DFT results

With r²SCAN+U, we obtain for Al<sub>2</sub>NiBe<sub>2</sub>GeO<sub>8</sub>(021) surface [No. 14] an E<sub>surf</sub> of 1.92 J/m2.